The etch step F2(g) → F (on a further Si and a further Ge) + F (on a further Si), with the surface's Si-Ge parted (the first reaction of F2 near the Si-Ge dimer bond of (*GeF)(*Si)2SiF) on Si0.5Ge0.5(100)-(2×1), with one F on each dimer atom (near the site: one Ge that starts bonded to F at 1.75, Si at 2.40, Si at 2.47 and Ge at 2.44 Å, 1.22 nm² cell) was studied in r²SCAN+rVV10 (remark: one random arrangement of the alloy), where its scissile F–F bond length in the transition-state geometry equals 1.45 Å.